First-principles data

formula & theory & remark & result \\
\hline
isolated H atom on a single MoS2 layer & r2SCAN+rVV10 & - & distance to the nearest S atom (at its lowest site) 1.39 Å; height above the clean surface's outermost atom (at its lowest site) 1.12 Å; Bader charge (at its lowest site) 0.03 e; magnitude of its Hirshfeld spin moment (at its lowest site) 0.08 μB \\
one W adatom on 0.25 ML S/Cu(111) & r2SCAN+rVV10 & the added element's arrangement is assumed & distance to the nearest S atom (at the easiest hop's saddle) 2.21 Å; height above the clean surface's outermost atom (at the easiest hop's saddle) 0.25 Å; Bader charge (at the easiest hop's saddle) 1.14 e; magnitude of its Hirshfeld spin moment (at the easiest hop's saddle) 0.91 μB \\